Compound & Method & Remark & Log10 of the forward rate constant in s⁻¹ (200 °C) & Log10 of the forward rate constant in s⁻¹ (300 °C) & Log10 of the forward rate constant in s⁻¹ (400 °C) & Log10 of the backward rate constant in s⁻¹ (300 °C, per site at unit coverages) \\
\hline
cyclo[CH(O)CHCHCHCH]_ads → Cp_ads + O_ads on the (10-15) facet of Ru & harmonic transition-state theory on rev-vdW-DF2 & this method missed its lab check on barriers & 11.2 & 11.5 & 11.7 & -2.3 \\